ordered PbS0.25Te0.25Se0.5 (P2_1/m, monoclinic) by DFT-r2SCAN → formation energy referenced to the R-3m phases of Pb4SSe3 and Pb4STe3 8.330 meV atom⁻¹
ordered PbS0.25Te0.5Se0.25 (C2/m, monoclinic) by GFN1-xTB (tight binding) → formation energy referenced to the R-3m phases of Pb4SSe3 and Pb4STe3 -6.129 meV atom⁻¹